{"formula": "C40H24S2", "sg": "P-1", "case": "at 1 GPa", "xc": "r2SCAN+D3(BJ)", "remark": "doubtful", "mh* (harmonic average over directions) [m_0]": 0.926}
{"formula": "Cu4Ni3Rh", "sg": "I4/mmm", "case": "at 10 GPa", "xc": "MACE-MPA-0 (machine-learned potential)", "average volume per atom [Å³ per atom]": 11.3}
{"formula": "SiGe11", "sg": "C222", "xc": "r²SCAN", "mh* (harmonic average over directions) [m_0]": 0.069}
{"formula": "Y6Ga2N", "sg": "Fm-3m", "xc": "revTPSS", "D(E) averaged from about 0.2 eV below to about 0.2 eV above EF [states/eV per atom]": 0.694}
{"formula": "Sn5Al2Ti4Ge", "sg": "Cm", "xc": "PET-OMat-S (machine-learned potential)", "lowest zone-centre optic mode frequency (negative when imaginary) [cm⁻¹]": 64.64}
{"formula": "Sc5AsTe4", "sg": "Immm", "xc": "r²SCAN", "average volume per atom [Å³ per atom]": 24.5}
{"formula": "La2Ba2O5", "sg": "P21/c", "xc": "LDA", "remark": "doubtful", "conduction-band effective mass [m_0]": 0.72}
{"formula": "FeV2", "sg": "P-3m1", "case": "on the lattice of V2Ru", "xc": "r²SCAN", "remark": "doubtful", "D(E) averaged from about 0.2 eV below to about 0.2 eV above EF [states/eV per atom]": 1.161, "avg. Fermi velocity vF [10⁵ m/s]": 2.507, "spin polarization near the Fermi level [%]": 55.64, "highest spin magnetic moment among all atomic sites [Bohr magnetons]": 2.340}
{"formula": "VBr3", "case": "two-dimensional (2D) nanosheet, on the lattice of VCl3", "xc": "HSE06", "remark": "doubtful: the cells may be in different spin or electronic states, so their differences needn't come from the stated change", "highest spin magnetic moment among all atomic sites [Bohr magnetons]": 1.903}
{"formula": "Fe3Ta2Zr", "sg": "P4/mmm", "case": "spins alternating (110) planes", "xc": "r²SCAN", "D(E) averaged from about 0.4 eV below to about 0.4 eV above EF [states/eV per atom]": 0.756, "highest spin magnetic moment among all atomic sites [Bohr magnetons]": 1.381, "ΔE relative to the FM-initialized calculation [meV per Fe atom]": 64.41}
{"formula": "SbPOCl8", "sg": "Pnma", "case": "at 0.5 GPa", "xc": "HSE06+D3(BJ)", "remark": "without LO-TO splitting", "highest-frequency Γ mode without LO–TO splitting [cm⁻¹]": 1175}
{"formula": "BiMnLi", "sg": "P4/nmm", "xc": "r²SCAN", "magnetic moment [μ_B/atom]": 0.00}
{"formula": "LaPtInO6", "sg": "P312", "xc": "rev-vdW-DF2", "remark": "doubtful: it includes the strain energy of another functional's geometry", "ΔHf [eV atom⁻¹]": -1.67}
{"formula": "Cu3PO4", "sg": "P-43m", "xc": "r²SCAN", "D(E) averaged from about 0.2 eV below to about 0.2 eV above EF [states/eV per atom]": 0.214}
{"formula": "Al2Te3", "sg": "I41md", "xc": "MACE-MPA-0 (machine-learned potential)", "C44 [GPa]": 11.50, "Poisson's ratio (Voigt–Reuss–Hill average)": 0.274, "polycrystalline P-wave velocity [km s⁻¹]": 2.763, "vt (polycrystal) [km s⁻¹]": 1.542, "Debye temperature (elastic) [K]": 154.4}
{"formula": "Al2Tl2Se3Te", "sg": "Pm", "xc": "rev-vdW-DF2", "average distance from the Tl site to its 4 nearest neighbors [angstrom]": 2.874}
{"formula": "Al3Ni", "sg": "Pmmm", "case": "-0.8% biaxial strain in the (001) plane", "xc": "PET-OMAD-S (machine-learned potential)", "lowest zone-centre optic mode frequency (negative when imaginary) [cm⁻¹]": 116.7}
{"formula": "IrY3", "sg": "Cmcm", "xc": "r²SCAN", "D(E) averaged from about 0.2 eV below to about 0.2 eV above EF [states/eV per atom]": 1.031}
{"formula": "Be4CdS3Te2", "sg": "Imm2", "xc": "PET-OMAD-S (machine-learned potential)", "G_Hill [GPa]": 35.26, "VRH-averaged elastic modulus E [GPa]": 90.50, "Poisson's ratio (Voigt–Reuss–Hill average)": 0.283, "polycrystalline P-wave velocity [km s⁻¹]": 5.171, "vt (polycrystal) [km s⁻¹]": 2.844, "Debye temperature (elastic) [K]": 353.5}
{"formula": "Pd8Si2Bi", "sg": "C2/m", "xc": "r²SCAN", "lattice constant a [angstrom]": 15.12, "cell length b [angstrom]": 3.836, "cell parameter along the c axis [angstrom]": 6.382, "density ρ [g/cm^3]": 10.74, "average nearest-neighbor distance [angstrom]": 2.459, "β (conventional cell) [°]": 111.2}
{"formula": "GeBi6Te10", "sg": "R-3m", "case": "-2.4% biaxial strain in the (0001) plane", "xc": "r2SCAN+D3(BJ)", "average volume per atom [Å³ per atom]": 33.1}
{"formula": "Al3In2P5", "sg": "R3m", "xc": "r²SCAN", "ΔHf [eV atom⁻¹]": -0.57}
{"formula": "AgIn2P", "sg": "Cmcm", "xc": "PET-OMAD-S (machine-learned potential)", "remark": "doubtful: it relaxed to a cell whose proportions differ from the given one's by over 8%", "ΔHf [eV atom⁻¹]": 0.10}
{"formula": "MoIr3Al2", "sg": "P4/mmm", "xc": "SG4", "lowest zone-centre optic mode frequency (negative when imaginary) [cm⁻¹]": 97.40}